First-principles data

## ZrSi2 [Cmcm], neutral Zr vacancy
DFT (r2SCAN) results
remark: not checked against measurements
formation energy relative to bulk Zr: 3.59 eV

## atomic Ru adsorbed on Al/Ru-terminated RuAl(110)
optB88-vdW//rev-vdW-DF2 results
remark: the same calculation in rev-vdW-DF2 missed its lab check
formation energy referenced to solid Ru: 1.46 eV

## germanium vacancy close to the Ge(001)/HfO2 interface, upper Ge(001)/HfO2 interface 1, 7.5 Å into the Ge, site with 4 Ge bonding partners, EF at the VBM of Ge, against Ge
HISS results
remark: one site in one model; not converged with the cell's size; not checked against measurements
defect formation energy in charge state -1: 4.01 eV
defect formation energy in charge state -2: 4.53 eV

## cyclo[CCCHCH(O)CH]* on Rh(100)
RPBE//rev-vdW-DF2 results
remark: the same calculation in rev-vdW-DF2 missed its lab check
formation energy relative to H2O(g), CH4(g) and H2(g): 8.02 eV

## CH3O on Ru(0001) + 3.1 Me-amd/nm² precoverage, 1.59 nm² cell, Me-amd: N,N'-dimethylacetamidinate
r2SCAN+rVV10//rev-vdW-DF2 results
remark: the same calculation in rev-vdW-DF2 missed its lab check on clean surfaces
formation energy relative to CH4(g), H2O(g) and H2(g): 0.96 eV

## iridium adatom on Si-terminated IrSi(011) (lattice axes b < a < c) bearing 10.2 preadsorbed P atoms per square nanometre, periodic surface cell of 1.57 square nanometres
rev-vdW-DF2 results
remark: this method missed its lab check on clean surfaces; the surface itself rearranges; the layer rearranges into a higher form than its reference, and a lower one may exist; an adsorbed state may be short-lived
formation energy referenced to solid Ir: 0.40 eV
change in adsorbate binding energy from the clean surface (positive = weakened, negative = strengthened): -0.80 eV

## O interstitial in amorphous In-Zn-O (In:Zn = 2:1), at a site where it rests at charge 0 as a peroxide ion, with O bonded to In at 2.26 Å, In at 2.31 Å, In at 2.34 Å, and O bonded to In at 2.22 Å, In at 2.33 Å, Zn at 2.47 Å, Fermi level at the conduction band minimum, against ½O2
hybrid DFT (HSE06) results
remark: a learned potential made the glass; not checked against measurements, and a related check on crystals missed; a single hole may be bound too weakly; one site in one model; includes a lasting rearrangement of the glass
formation energy in charge state -1: 0.24 eV

## C substituting for Si close to the interface of SiO2 with the polar 4H-SiC surfaces, 1.3 Å into the amorphous SiO2 from interface 2, the C face, (000-1), of 4H-SiC against SiO2, at a site bonded to 4 O, Fermi level at the VBM of 4H-SiC, against graphite and Si
HISS results
remark: one site in one model; not checked against measurements
defect formation energy in charge state +2: 6.26 eV
defect formation energy in charge state +1: 6.61 eV
defect formation energy in charge state 0: 6.73 eV

## CCCHC(CF)O adsorbed on Al/Cu-terminated θ-CuAl2(101)
optB88-vdW//rev-vdW-DF2 results
remark: the same calculation in rev-vdW-DF2 missed its lab check
reaction energy of formation from gaseous CH4, H2O, HF and H2: 7.72 eV

## BH2(ads) on Ir(111) with an initial acetylacetonate coverage of 1.9 per nm², 1.61 nm² cell, acac: acetylacetonate
RPBE//rev-vdW-DF2 results
remark: the same calculation in rev-vdW-DF2 missed its lab check on clean surfaces
formation energy referenced to gas-phase BH3 and H2: -1.58 eV

## N_O near the Al2O3/GaN(0001) interface, 4.7 Å into the amorphous Al2O3 from interface 1, the Ga face, (0001), of GaN against Al2O3, at a site bonded to 3 Al, Fermi level at the VBM of GaN, against N2 molecules and O2 molecules
HISS results
remark: one site in one model; not checked against measurements
defect formation energy in charge state +1: 5.11 eV
defect formation energy in charge state 0: 5.39 eV
defect formation energy in charge state -1: 6.96 eV

## silicon vacancy close to the Si(001)/Al2O3 interface, 8.6 Å into the Si from interface 2, the lower (001) face of Si against Al2O3, at a site bonded to 4 Si, Fermi level at the VBM of Si, against Si
hybrid DFT (HSE06) results
remark: one site in one model; a broken-symmetry spin state; not checked against measurements
defect formation energy in charge state 0: 4.24 eV